First-principles data

According to r2SCAN on HSE06 geometries, the Ruᵢ defect in α-Al₂O₃ [R3̄c, rhombohedral] (charge 0, spin 1, about S6 symmetry, nucleus: Al with 6 O at 1.85 to 2.01 Å, 2.81 Å from the atom with the most spin, mean of 6 alike) (remark: the ground state is unsure; the isotropic part lacks core polarization) has a ²⁷Al isotropic hyperfine coupling constant of -1.65 MHz and a ²⁷Al anisotropic hyperfine constant b (A∥ = a + 2b) of 0.72 MHz.